ordered Ti2CoAl1.5Ga1.5 [I4/mmm, tetragonal] by PET-OMat-S (machine-learned potential) -> bulk elastic modulus 126 GPa
Ti4AsN2S [P-6m2, hexagonal] by MACE-MPA-0 (machine-learned potential) -> bulk elastic modulus 201 GPa
BaAl2As2 [R-3m, rhombohedral] by PET-OMat-S (machine-learned potential) -> bulk elastic modulus 52 GPa
CaMgPb [Pnma, orthorhombic] by r2SCAN meta-GGA -> bulk elastic modulus 41 GPa
MoVS3Te [P3m1, trigonal] by r2SCAN+D3(BJ) -> bulk elastic modulus 52 GPa
stannite Cu2HgGeTe4 [I-42m, tetragonal] by DFT (PBEsol) -> bulk elastic modulus 54 GPa
Zr2HfS2Se4 [P3m1] by rVV10 -> bulk elastic modulus 37 GPa
Y3PdAg2 [P4/mmm, tetragonal] by PET-OMat-S (machine-learned potential) -> bulk elastic modulus 69 GPa
SrAg5Cd [I-4m2, tetragonal] by DFT (PBEsol) -> bulk elastic modulus 78 GPa
Zr3PtPd2Al3 [P-62m, hexagonal] by SevenNet-0 (machine-learned potential) -> bulk elastic modulus 129 GPa
Ca3Au2 [P-3m1, trigonal] by DFT (PBEsol) -> bulk elastic modulus 42 GPa
TiCoCuIn [F-43m, cubic] by HSE06 hybrid DFT -> bulk elastic modulus 156 GPa